First-principles data

At the r2SCAN on r2SCAN+rVV10 geometries level, intact adsorbed ClF3 on amorphous SiO2 with 4.1 OH per nm² (coverage 0.69 per nm²) (remark: one small patch, and a learned potential made the glass; the surface is metastable, as it has a lower form) shows a shift of the vacuum level by the adsorbate (relative to the adsorbate-free surface) of 0.11 eV.

At the r2SCAN on r2SCAN+rVV10 geometries level, the adsorbed product of the step Si-H* + SiMe3(NMe2) → Si-SiMe3* + HNMe2 on Si(110) surface with each outermost Si atom capped by one H atom (coverage 0.80 × 10¹⁴ cm⁻²) (remark: the product may have lower forms) shows a shift of the vacuum level by the adsorbate (relative to the adsorbate-free surface) of -0.30 eV.

According to r2SCAN on r2SCAN+rVV10 geometries, intact adsorbed TiCl4 on hydroxylated (0001) surface of α-Al2O3 with a bridging OH density of 15.3 nm⁻² (coverage 0.73 × 10¹⁴ cm⁻²) has a shift of the vacuum level by the adsorbate (relative to the adsorbate-free surface) of 1.98 eV.

According to r2SCAN on r2SCAN+rVV10 geometries, reacted HCl (split into Cl (on Hf) and H (on O)) on bare monoclinic-phase HfO2 (001) substrate (coverage 0.95 × 10¹⁴ cm⁻²) (remark: the surface is metastable, as it has a lower form; other products may be lower) has a shift of the vacuum level by the adsorbate (relative to the adsorbate-free surface) of 0.30 eV.